Calculated properties

DFT (PBEsol) gives Nb₄V₂C₃ in P31m an electrical resistivity at 300 K of 44.9 micro-ohm cm.